Calculated properties

## C6H10Br2HgN2S4 (P-1), at 3 GPa
r²SCAN+D3(BJ) results
theoretical band gap: 3.0 eV

## W2V2STe7 (P3m1)
LDA results
density of states within about 0.4 eV of the Fermi energy: 0.455 states/eV per atom
spin polarisation near the Fermi level: -10.58 %
maximum spin magnetic moment on a single atom: 0.947 μ_B

## Mo2OsTe4 (P-1)
r2SCAN results
hole eff. mass (directional harmonic avg.): 0.564 m_e

## rhombohedral perovskite LaAlO3, +1.5% shear strain between [0001] and [11-20]
r2SCAN results
remark: doubtful: two programs disagree under PBEsol
distance from lanthanum to the furthest atom in its first coordination sphere: 2.861 Å

## Ni5PdIn2 (I4/mmm)
optB88-vdW results
remark: doubtful: it includes the strain energy of another functional's geometry
ΔEf: 0.0 eV/atom

## MgHfO3 (P4mm)
rev-vdW-DF2 results
electron effective mass m*: 0.40 m_e

## HfAg (P4/nmm)
PBEsol results
R at 589 nm: 56.35 %
refractive index at 589 nm: 3.826
imaginary part of the refractive index at 589 nm: 3.431
refractive index at 193 nm: 1.799
imaginary part of the refractive index at 193 nm: 1.939

## Cu2Au3Sn (Cmmm)
PBEsol results
Debye temperature from elastic constants: 170.0 K

## Ti5Mg2 (C2/m), +1.5% uniaxial strain along [010]
r2SCAN results
a-axis length: 9.525 Å
b lattice parameter: 4.153 Å
c: 6.505 Å
density: 3.756 g/cm3
mean nearest-neighbour distance: 2.882 Å
shortest Mg–X distance (X in the first shell): 2.877 Å

## MoCu3Te4 (P-43m)
MACE-MPA-0 (machine-learned potential) results
volume per atom: 26 A^3/atom

## La2PbI2 (R-3m), +1% biaxial strain in the (001) plane
r²SCAN+D3(BJ) results
optical absorption threshold at 10 per micron: 0.828 eV
R at 589 nm: 24.69 %
refractive index at 589 nm: 2.595
imaginary part of the refractive index at 589 nm: 0.927
refractive index at 193 nm: 1.572
imaginary part of the refractive index at 193 nm: 1.764

## Ag12CuIn3 (P4/mmm), +2.4% uniaxial strain along [110], other dimensions held
PET-OMAD-S (machine-learned potential) results
ΔE vs. the undeformed cell: 4.106 meV per atom
σ (uniaxial, tension positive): 3.026 GPa

## CaCd2P2 (P-3m1), -1% biaxial strain in the (0001) plane
PBEsol results
remark: without LO-TO splitting
maximum zone-center phonon frequency (no LO-TO splitting): 261 cm^-1

## C6H8S4 (P1), at 4 GPa
HSE06+D3(BJ) results
theoretical band gap: 2.9 eV

## Cs3NaSe4 (Immm), on the lattice of Cs3NaTe4
r2SCAN results
electron effective mass m*: 0.55 m_e

## Al2Te3 (I41md), +3.6% uniaxial strain along [110], other dimensions held
PBEsol results
ΔE vs. the undeformed cell: 4.668 meV per atom
σ (uniaxial, tension positive): 1.202 GPa

## Ti5CoSi2 (P-4m2)
PBEsol results
ΔEf: -0.5 eV/atom

## calcite-type InBO3 (R-3c), +2% uniaxial strain along [1-100]
LDA results
hole eff. mass (directional harmonic avg.): 1.479 m_e
ΔE vs. the undeformed cell: 2.873 meV per atom
σ (uniaxial, tension positive): 4.480 GPa

## C6H6Se6 (P21/c), on the lattice of C6H6S6
r²SCAN+D3(BJ) results
mean nearest-neighbour distance: 1.361 Å
mean radius of the first coordination shell around the selenium site: 1.923 Å

## Nb3CoNi2Si3 (P3m1), -0.5% biaxial strain in the (0001) plane
r2SCAN results
remark: doubtful: the average over energy may be far from the value at the Fermi level itself, and can even change the other way
density of states within about 0.2 eV of the Fermi energy: 0.482 states/eV per atom

## BeAs2 (C2/c), -1.6% biaxial strain in the (001) plane
MACE-MPA-0 (machine-learned potential) results
volume per atom: 19 A^3/atom

## Hf5Ru3 (P4/mmm)
PBEsol results
remark: without LO-TO splitting
maximum zone-center phonon frequency (no LO-TO splitting): 206 cm^-1

## MgZn5S3Te3 (P3m1)
PBEsol results
volume per atom: 24 A^3/atom

## Y2Cu4Sb5 (I4/mmm)
r²SCAN+rVV10 results
volume per atom: 21 A^3/atom

## Si4CSn2Ge (P1), Cm order with 67% unlike pairs
HISS results
theoretical band gap: 0.0 eV

## TaNi (Pm-3m)
PBEsol results
remark: doubtful: the cell is unstable against strain in DFT
elastic tensor component C11: 208.2 GPa
elastic tensor component C12: 241.9 GPa
elastic tensor component C44: 35.51 GPa

## Hf5Fe (C2/m)
vdW-DF-C09 results
density of states within about 0.2 eV of the Fermi energy: 1.060 states/eV per atom

## C21H12OTe2 (P2/c)
r²SCAN+D3(BJ) results
remark: doubtful: the cells may differ in a second way, such as a distortion that only some of them made, so their differences needn't come from the stated change
wavenumber of the lowest-lying optical phonon at the Brillouin zone centre (negative if imaginary): 17.86 cm^-1

## PbGe3O8 (C2/m), on the lattice of SnGe3O8
mBJ results
hole eff. mass (directional harmonic avg.): 1.738 m_e

## RbLiCuAs (P21/m), +2% biaxial strain in the (001) plane
GW (G0W0 from HSE06) results
theoretical band gap: 1.3 eV

## Mn2Co3Al (P-3m1)
PBEsol+DMFT results
largest screened d-shell local moment in the paramagnetic phase: 3.181 μ_B
largest instantaneous d-electron local moment: 3.422 μ_B

## CsKNaSb (P-3m1)
r2SCAN results
remark: without LO-TO splitting
maximum zone-center phonon frequency (no LO-TO splitting): 143 cm^-1